Computed values

Ti5Ta [Amm2, no. 38] by LDA (remark: doubtful: it includes the strain energy of another functional's geometry) => formation energy per atom 0.09 eV/atom
Pt2Ni2Ru3Rh [I4mm] by PBEsol => V/N 13.1 A^3/atom
Ta2WN3 [P3, no. 143], -3% isotropic strain within the (0001) plane by PET-OMAD-S (machine-learned potential) => V/N 10.6 A^3/atom
Hf3NbC2Si2 [P3m1, no. 156] by PBEsol => formation energy per atom -0.80 eV/atom
Yb2FeH6 [Fm-3m, no. 225] by PET-OMat-S (machine-learned potential) => bulk modulus B0 97 GPa
KLaZr2O6 [C2/m, no. 12] by SevenNet-l3i5+D3(BJ) (machine-learned potential) => formation energy per atom -3.09 eV/atom
CsBrCl2 [P63/mmc], +1% biaxial strain in the (0001) plane by HSE06 => calculated smallest valence-to-conduction band gap at the same k-point 4.008 eV
PdCoAu6 [I4/mmm, no. 139] by MVS => calculated E_gap 0.00 eV